formula; space group; system; functional; remark; result
RuZn3 intermetallic; I4/mmm, no. 139; (100) surface, 7.4 Å film; r2SCAN; -; electronic density of states near the Fermi level (within about 0.2 eV) 0.584 states/eV per atom
niobium selenide (Nb2Se); P4/nmm, no. 129; ultrathin sheet, 3 layers; r2SCAN-L; -; work function Φ 3.94 eV
TaB2; P-3m1; Ga substituting for Ta, 1 in 18; LDA; doubtful: it includes the strain energy of another functional's geometry; ΔE_sub 4.12 eV
chromium molybdenum germanide (Cr5MoGe2); P-4m2, no. 115; -; OFR2; -; computed electronic band gap 0.00 eV
hafnium titanium chromium carbide (HfTi2CrC4); P-1, no. 2; oxygen on the carbon site (next to 2 Cr, 1 Hf and 3 Ti), 1 in 16; HSE06; -; "electronic density of states near the Fermi level (within about 0.4 eV) 0.174 states/eV per atom; degree of spin polarisation around E_F 39.95 %; cell spin magnetic moment 8.3 Bohr magnetons; highest spin magnetic moment among all atomic sites 2.256 Bohr magnetons"
Ge9Si; I-4, no. 82; -; r2SCAN; -; "a 8.930 angstrom; c 5.647 angstrom"
Al3AsGa3P5; P2, no. 3; neutral phosphorus vacancy (site 2 of 3), 24-atom cell; r2SCAN; -; "mean radial shift ⟨Δr⟩ of the defect's first neighbours (negative if inward) -0.151 angstrom; maximum atomic displacement in the host lattice 0.270 angstrom"
Pb7S5Se2; R-3m, no. 166; -; r2SCAN; -; "computed largest gap near E_F 0.651 eV; computed occupied-unoccupied gap 0.651 eV"
CaPtPdAl2 intermetallic; P4/nmm, no. 129; neutral calcium vacancy, 40-atom cell; OFR2; -; electronic density of states near the Fermi level (within about 0.4 eV) 0.466 states/eV per atom
Pt3Al2 intermetallic; P63/mmc, no. 194; (0001) surface, 13.0 Å film; r2SCAN; -; "average distance from each atom to its closest neighbor 2.533 angstrom; z_max − z_min of the slab's atomic positions 10.58 angstrom; minimum nearest-neighbour distance 2.471 angstrom"
LaYO2Te; I4mm; (100) surface, 8.0 Å film; r2SCAN+rVV10; -; surface energy γ 1.11 J/m²
L12 Co3Nb; -; -; PBEsol; -; cell volume per atom 11.5 A^3/atom